First-principles data

| Formula | Space group | Case | Method | Result |
|---|---|---|---|---|
| rock-salt MgS | Fm-3m | +2.25% biaxial strain in the (111) plane | HSE06@PBE | calculated minimum direct band gap 4.464 eV |
| Ga2 N1 Sb1 | P3m1 | - | HSE06 | calculated bandgap 0.0 eV |
| Lu1 O3 Y1 | P3m1 | (0001) in-plane biaxial strain of -1% | PET-OMAD-S (machine-learned potential) | volume per atom 13 Å^3/atom |
| S1 Te2 Zr3 | R32 | - | LDA | softest optical mode frequency at q = 0 (negative if unstable) 118.5 cm^-1 |